Crystal, Symmetry, Case, Theory, Result
Au8Zn2In, C2/m, -, r2SCAN+SOC, density of states within about 0.4 eV of the Fermi energy 0.269 states/eV per atom
Ca2NiO3F, P4/nmm, on the lattice of Sr2NiO3F, GGA-PBEsol, theoretical band gap 0.00 eV
CdPb4Se5, I4/mmm, lattice parameters set to CdSn4Se5 values, PET-OMat-S (machine-learned potential), VRH shear modulus G 22.83 GPa; Young's modulus (Voigt–Reuss–Hill average) 60.48 GPa; single-crystal elastic constant C11 87.97 GPa; single-crystal elastic constant C12 63.79 GPa; single-crystal elastic constant C13 18.91 GPa; single-crystal elastic constant C33 137.7 GPa
TiCo2Sn, P4/mmm, "(001) biaxial strain, ε = +1%", PBEsol+SOC, theoretical band gap 0.00 eV
Pb2Mg2SSe3, P4mm, -1.5% biaxial strain in the (110) plane, GGA-PBEsol, CBM effective mass 0.21 m_e
LuIn3, Pm-3m, lattice parameters set to NpIn3 values, r²SCAN, density of states within about 0.4 eV of the Fermi energy 0.434 states/eV per atom; VRH shear modulus G 22.54 GPa; Young's modulus (Voigt–Reuss–Hill average) 58.79 GPa; single-crystal elastic constant C11 79.94 GPa; single-crystal elastic constant C12 34.99 GPa; single-crystal elastic constant C44 22.59 GPa
Cd3Pb2Se3TeS, Cm, -, HSE, enthalpy of formation -0.56 eV atom⁻¹
Y2FeNiGe4, Amm2, -, HSE, Debye temperature from elastic constants 318.1 K